Calculated properties

Task: estimate the r2SCAN+rVV10 result for Cr(110)/baddeleyite-structured ZrO2(111).
Answer: equilibrium interface separation deq 1.52 Å

Task: estimate the r2SCAN+rVV10 result for Bi(0001)/rutile-structured TiO2(110).
Answer: equilibrium interface separation deq 2.34 Å

Task: estimate the r2SCAN+rVV10 result for a rock-salt TbAs(100)/hexagonal TaB2(10-11) stack.
Answer: separation work 1.41 J m-2, smallest cross-interface atomic separation 2.19 Å and work function of TbAs minus that of TaB2 -0.519 eV

Task: estimate the r2SCAN+rVV10 result for Im-3m Fe(111) on Fm-3m Cu(111), fit 3.
Answer: separation work 3.28 J m-2, smallest cross-interface atomic separation 2.32 Å and work function of Fe minus that of Cu -1.06 eV

Q: What does r2SCAN+rVV10 with HSE06 band edges give for rhombohedral NaInSe2(10-14) on cubic GaAs(110)?
A: The valence band offset of NaInSe2 with respect to GaAs is -1.56 eV and the conduction band offset of NaInSe2 with respect to GaAs is -1.09 eV.

Task: estimate the r2SCAN+rVV10 result for a bcc Na(100)/cubic RbH(100) stack (remark: this method failed a lab check: work of separation).
Answer: separation work 0.300 J m-2

Task: estimate the r2SCAN with hybrid band edges result for amorphous Ba2La2O5 on 4H-SiC (remark: a learned potential made the glass; this method failed a lab check: barrier for electrons).
Answer: conduction band discontinuity (Ba2La2O5 minus 4H-SiC) -0.330 eV

Task: estimate the r2SCAN+rVV10 with HSE06 band edges result for Cu2WS4 on WSe2 (remark: this method failed a lab check: barrier for holes).
Answer: valence band offset of WSe2 with respect to Cu2WS4 1.08 eV

Q: What does r2SCAN+rVV10 give for an antifluorite Na2O(111)/hexagonal ZnO(0001)B stack, lattice match 2?
A: The separation work is 1.82 J m-2 and the smallest cross-interface atomic separation is 1.81 Å.

Q: What does r2SCAN+rVV10 with HSE06 band edges give for orthorhombic BaTiO3(100) on tetragonal CdSnP2(100)?
A: The valence band offset of BaTiO3 with respect to CdSnP2 is -2.49 eV and the conduction band offset of BaTiO3 with respect to CdSnP2 is -0.170 eV.

Q: What does r2SCAN+rVV10 give for a cubic CdS(110)/tetragonal CuInSe2(110) stack?
A: The separation work is 1.11 J m-2, the smallest cross-interface atomic separation is 2.25 Å and the potential step due to the interface dipole is 0.00251 eV.

Task: estimate the r2SCAN+rVV10 result for a C15 HfMo2(110)/fcc Cu(110) stack, lattice match 4.
Answer: separation work 3.85 J m-2, smallest cross-interface atomic separation 2.37 Å and work function of HfMo2 minus that of Cu -0.715 eV